Computed values

When TlInS2-III is calculated with r²SCANh, the enthalpy of formation is -0.72 eV atom⁻¹.
When LaFeO3 (Pnma) is measured, the saturation magnetisation is 0.008294 T (weak ferromagnetism of canted antiferromagnet). When LaFeO3 (orthorhombic perovskite, Pnma) is measured, the ordered moment is 4.4 μB (for Fe, neutron diffraction). We ran r²SCAN+U on LaFeO3 [Im-3] and found that its maximum atomic magnetic moment μ_max is 3.91 μ_B, its μ_0M_s is 0.00 T and its energy advantage of parallel spin alignment over the best alternative arrangement is -269 meV per magnetic atom.
We ran r2SCAN meta-GGA on LiNbCo2H6 [Fm-3m, No. 225] and found that its enthalpy of formation is -0.07 eV atom⁻¹.
When Ba6Fe3Ge5Te5 [R-3m, No. 166] is calculated with DFT (PBE), the mean atomic volume is 32.5 Å3/atom.
Measurements on BaH2 (Pnma) find a density of 4.21 g/cm³ (C29). When orthorhombic BaH2 is calculated with DFT (PBE), the mass density is 4.16 g/cc, the energy relative to competing phases is -510 meV per atom and the cohesive energy (E_coh) is 2.65 eV atom⁻¹.
We ran HSEsol on Sr2ZnO2Br2 [P21/m, No. 11] and found that its enthalpy of formation is -2.17 eV atom⁻¹.
We ran DFT (PBE) on Pb4O(PO4)2 [C2, No. 5] and found that its total magnetic moment per atom is 0.00 μ_B/atom.
We ran HSE06 hybrid DFT on Y4Si2Te9 [C2/m] and found that its calculated band gap is 1.31 eV.
We ran r2SCAN meta-GGA on KBaSb [P63/mmc, No. 194] and found that its mean atomic volume is 39.4 Å3/atom.
We ran r2SCAN meta-GGA on Cs2Li2HfTe4 [C222] and found that its total magnetic moment per atom is 0.00 μ_B/atom.
When GdPdCd [P-62m] is calculated with r2SCAN meta-GGA, the bulk modulus B0 is 87 GPa.
When BaAu4Ge4 [I4/m, No. 87] (NM calculation) is calculated with r2SCAN meta-GGA, the mass density is 9.74 g/cc, the cohesive energy (E_coh) is 3.65 eV atom⁻¹ and the electronic density of states at the Fermi level N(EF) is 0.358 per eV per atom.
When Li3Ni2RuO6 [C2/m] is calculated with r2SCAN meta-GGA, the enthalpy of formation is -1.60 eV atom⁻¹.
We ran DFT (PBE) on CaMgNi6C2 [Fm-3m] and found that its total magnetic moment per atom is 0.04 μ_B/atom.
We ran HSE06 hybrid DFT on TlBa2NbO6 [Fm-3m, No. 225] and found that its total magnetic moment per atom is 0.00 μ_B/atom.
When Ba2TiO4 [I4/mmm, No. 139] is calculated with r2SCAN meta-GGA, the total magnetic moment per atom is 0.00 μ_B/atom.